Simulation summary

cubic boron monoarsenide [F-43m, #216], Ge_B, charge state +1
functional: r²SCAN
remark: such values missed their lab check
initial-state EB(defective) − EB(pristine) for As 3d, averaged over 4 atoms 2.3 Å from the defect center: 0.66 eV

gallium monoarsenide, Si_Ga-V_Ga associate, charge state -2
functional: r²SCAN
remark: such values missed their lab check; one k-point can split like atoms by about 0.3 eV
initial-state As 3d core-level binding energy shift relative to the pristine crystal for an atom 1.2 Å from the defect center: -0.73 eV
initial-state EB(defective) − EB(pristine) for As 3d, averaged over 2 atoms 3.0 Å from the defect center: -1.10 eV
initial-state EB(defective) − EB(pristine) for As 3d, averaged over 2 atoms 3.1 Å from the defect center: -0.10 eV
initial-state As 3d core-level binding energy shift relative to the pristine crystal for an atom 4.0 Å from the defect center: -1.15 eV
initial-state As 3d core-level binding energy shift relative to the pristine crystal for an atom 4.2 Å from the defect center: 0.00 eV